Calculated properties

According to DFT (r2SCAN), a Li2Tc2N3H(0001) slab [P6_3/mmc] has a work function of 5.14 eV.
According to DFT (r2SCAN), CaCuNiTe3 [Pm] has a formation energy of -0.67 eV/atom.
According to hybrid DFT (HSE06), Cu2O(NO3)F [Fdd2] has a calculated band gap of 3.65 eV.
According to r2SCAN+rVV10, Mg5Se3 [P4/nmm] has a volume of 21.1 Å³/atom.
At the DFT (r2SCAN) level, Sr2AlSbO5 [P4/nmm] shows a formation energy of -2.66 eV/atom.
According to DFT (r2SCAN), Mg17Ni8Al8SiO17 [P4/mmm] has a bulk modulus of 167 GPa.
At the DFT (r2SCAN) level, Ag3VO4 [Pmn21] shows a density of 6.20 g/cm³ and an energy above competing phases of 22 meV/atom.
At the derived from the RPA on the volume (on r2SCAN's orbitals) level, LaAlSi2 [P-3m1] shows a density by the RPA of 4.28 g/cm³.